Task: estimate the HSE06 hybrid DFT result for the (01-1) face of triclinic Pd2CrO6 in P-1 (top layer 3 O, then Pd2Cr, from the bulk band edges).
Answer: electron affinity χ 7.23 eV

Task: estimate the r2SCAN+rVV10 result for the (10-1) face of monoclinic C5H3ClCuNS in P21/c (top layer H, then SCl, H and C, from the bulk band edges).
Answer: electron affinity χ 3.21 eV

Q: What does r2SCAN meta-GGA give for the (10-11) face of rhombohedral In6TeO12 in R-3 (top layer InO2, then In, from the bulk band edges)?
A: The electron affinity χ is 5.41 eV.

Task: estimate the HSE06 hybrid DFT result for the (110) surface of GaCrTeO6 in P42nm (ending in 3 O over Ga2Cr2Te2O6, from the bulk band edges).
Answer: electron affinity χ 4.81 eV

Task: estimate the r2SCAN meta-GGA result for the (111) face of orthorhombic Cs4Zn3F10 in Cmce (top layer CsF2, then CsF, from the bulk band edges).
Answer: electron affinity χ 0.60 eV

Q: What does r2SCAN meta-GGA give for the (110) face of monoclinic CaAlSiO4F in C2/c (top layer SiO, then O, from the bulk band edges)?
A: The electron affinity χ is 3.28 eV.

Q: What does HSE06 hybrid DFT give for the (101) face of tetragonal BaGd2PdO5 in P4/mbm (top layer Gd, then 2 O, from the bulk band edges)?
A: The electron affinity χ is 0.87 eV.

Q: What does HSE06 hybrid DFT give for the (110) surface of Nd3ReO7 in Cmcm (ending in O over O and Nd, from the bulk band edges) (remark: 4f levels left out)?
A: The electron affinity χ is 1.61 eV.

Q: What does r2SCAN meta-GGA give for the (01-12) face of delafossite YCuO2 in R-3m (top layer O, then YCu, from the bulk band edges)?
A: The electron affinity χ is 1.80 eV.

Q: What does HSE06 hybrid DFT give for the (110) face of cubic HgCd7Te8 in F-43m (top layer Cd4Te4, then HgCd3Te4, from the bulk band edges)?
A: The electron affinity χ is 4.39 eV.

Q: What does r2SCAN meta-GGA give for the (011) surface of ZnH2Se2O8 in P21/c (ending in O (out of H2O) over O, Se, 2 H (out of H2O) and 2 O, from the bulk band edges)?
A: The electron affinity χ is 5.15 eV.

Task: estimate the HSE06 hybrid DFT result for the (0001) face of rhombohedral Te4O9 in R-3 (top layer 3 O, then 3 Te, 3 O and 3 O, from the bulk band edges).
Answer: electron affinity χ 3.82 eV